Simulation summary

1. Cs5AuO2Te (#123): SCAN+rVV10 (remark: doubtful: it includes the strain energy of another functional's geometry) formation enthalpy -1.24 eV/atom
2. Co-Pt-Ni compound CoPtNi2 (#119): rev-vdW-DF2 (remark: doubtful: it includes the strain energy of another functional's geometry) formation enthalpy -0.06 eV/atom